We ran DFT (r2SCAN) on a Sb-for-Ga substitution (Sb_Ga) in GaInO₄Zn (P2/m) (Ga and Zn ordered in rows, charge 0) (remark: such values missed their lab check, which had only other elements) and found that its mean initial-state Zn 2p binding energy shift of 2 atoms at 3.1 Å from the defect centre, relative to the pristine crystal is 0.08 eV, its mean initial-state Zn 2p binding energy shift of 2 atoms at 3.2 Å from the defect centre, relative to the pristine crystal is -0.01 eV, its initial-state Ga 2p core-level shift ΔEB with respect to the perfect crystal for the atom at 3.3 Å from the defect centre is 0.22 eV, its mean initial-state Ga 2p binding energy shift of 2 atoms at 3.5 Å from the defect centre, relative to the pristine crystal is -0.12 eV and its mean initial-state Zn 2p binding energy shift of 2 atoms at 3.5 Å from the defect centre, relative to the pristine crystal is 0.18 eV.